Formula & Symmetry & Case & Functional & Result \\
\hline
La2Pd2O5 & P42/m & Ag substituting for Pd, 1 in 8 & DFT-HSE06 & unit-cell parameter a 6.701 Å; unit-cell edge length c 5.636 Å; average distance from the impurity site to the 4 nearest atoms 2.153 Å; ΔV/V (per-atom volumes) 0.733 % \\
monoclinic ordered SbGaS$_{0.5}$Te$_{2}$Se$_{0.5}$ & Cm & - & rev-vdW-DF2 & volume per atom 28 Å³ per atom \\